{"formula": "intergranular diffusion of Co along the Σ5 (310)[001] symmetrical tilt boundary in fcc Rh", "xc": "RPBE", "remark": "the same calculation in r2SCAN missed its lab check", "migration barrier of the pair of substitutional Co and a vacancy on Rh sites (along [001]) [eV]": 0.79, "migration barrier of the pair of substitutional Co and a vacancy on Rh sites (along [1-30]) [eV]": 0.91}